DFT results

A freestanding sheet of CoCl3 (cobalt trichloride) (space group R-3, no. 148) (1 layer thick) was studied in PBEsol+DMFT, where its maximum long-time d-shell magnetic moment in the paramagnetic phase equals 0.814 μB and its highest instantaneous on-site magnetic moment of the d electrons equals 1.364 μB.

Ag substituting for Cu in CuTa2O6 (space group Imm2) (1 in 4) was studied in PBEsol+DMFT, where its maximum long-time d-shell magnetic moment in the paramagnetic phase equals 0.843 μB and its highest instantaneous on-site magnetic moment of the d electrons equals 0.948 μB.

VSrSi2O7 (space group P21/m, no. 11) was studied in PBEsol+DMFT, where its maximum long-time d-shell magnetic moment in the paramagnetic phase equals 1.043 μB and its highest instantaneous on-site magnetic moment of the d electrons equals 1.599 μB.

Within PBEsol+DMFT, AlGaCo2Mn2Ti2 (space group P-4m2, no. 115) is found to have a maximum long-time d-shell magnetic moment in the paramagnetic phase of 1.647 μB and a highest instantaneous on-site magnetic moment of the d electrons of 2.411 μB.

intermetallic MnCuZn2 (space group Pmmm, no. 47) was studied in PBEsol+DMFT (remark: doubtful: the cells may differ in a second way, such as a distortion that only some of them made, so their differences needn't come from the stated change), where its maximum long-time d-shell magnetic moment in the paramagnetic phase equals 2.713 μB and its highest instantaneous on-site magnetic moment of the d electrons equals 3.053 μB.

TaMn2Si (space group Fm-3m) was studied in PBEsol+DMFT, where its maximum long-time d-shell magnetic moment in the paramagnetic phase equals 0.421 μB and its highest instantaneous on-site magnetic moment of the d electrons equals 1.857 μB.

Ir4Pt4Cu5Ni (space group P1) was studied in PBEsol+DMFT, where its maximum long-time d-shell magnetic moment in the paramagnetic phase equals 0.227 μB, its highest instantaneous on-site magnetic moment of the d electrons equals 1.049 μB and its quasiparticle mass enhancement factor m*/m_b equals 1.092.

Within PBEsol+DMFT, a neutral vacant Ru site (Va(Ru)) in intermetallic Ru2CoPtAl4 (space group Cmmm, no. 65) (periodic cell with 32 atoms) is found to have a maximum long-time d-shell magnetic moment in the paramagnetic phase of 0.384 μB and a highest instantaneous on-site magnetic moment of the d electrons of 1.375 μB.

intermetallic Fe2Pd8Pt (space group C2/m, no. 12) was studied in PBEsol+DMFT, where its maximum long-time d-shell magnetic moment in the paramagnetic phase equals 3.031 μB and its highest instantaneous on-site magnetic moment of the d electrons equals 3.134 μB.

In substituting for Mn in B2 MnPd (space group Pm-3m) (1 in 16) was studied in PBEsol+DMFT, where its maximum long-time d-shell magnetic moment in the paramagnetic phase equals 3.935 μB and its highest instantaneous on-site magnetic moment of the d electrons equals 4.018 μB.

In substituting for Ge in MnCo2Ge (space group Fm-3m) (1 in 8) was studied in PBEsol+DMFT, where its maximum long-time d-shell magnetic moment in the paramagnetic phase equals 3.443 μB and its highest instantaneous on-site magnetic moment of the d electrons equals 3.615 μB.

Within PBEsol+DMFT, the (110) facet of intermetallic Ta2WMn (space group Fm-3m, no. 225) (6.6 Å thick film) is found to have a maximum long-time d-shell magnetic moment in the paramagnetic phase of 1.781 μB, a highest instantaneous on-site magnetic moment of the d electrons of 2.632 μB and a quasiparticle mass enhancement factor m*/m_b of 1.919.